We ran DFT-HSE06 on Ag2InGaO4 (space group P-3m1) and found that its calculated electronic band gap is 1.8 eV.
We ran DFT-HSE06 on tetragonal ordered HgTe0.25Se0.75 (space group I-42m, #121) and found that its calculated electronic band gap is 0.0 eV.
When trigonal BaGe4O9 (space group P321, #150) is calculated with DFT-r2SCAN, the calculated electronic band gap is 4.0 eV.
When Tl2O3 (Ia-3) is measured, the band gap is 1.4 eV (degenerate n-type). When monoclinic Tl2O3 (space group P2_1/m, #11) is calculated with DFT-r2SCAN, the calculated electronic band gap is 0.0 eV.
When tetragonal ordered InAs0.2P0.8 (space group I-4, #82) is calculated with DFT-HSE06, the calculated electronic band gap is 1.2 eV.
We ran GW (G0W0 from r2SCAN) on tetragonal ordered Ge0.75Si0.25 (space group P-4m2, #115) (start: r²SCAN) and found that its calculated electronic band gap is 1.0 eV.
We ran r2SCAN+U on triclinic Ba7Cu24ZnO32 (space group P1, #1) and found that its calculated electronic band gap is 1.1 eV.
When Ba3GaN (space group Pnma) is calculated with DFT-r2SCAN, the calculated electronic band gap is 0.0 eV.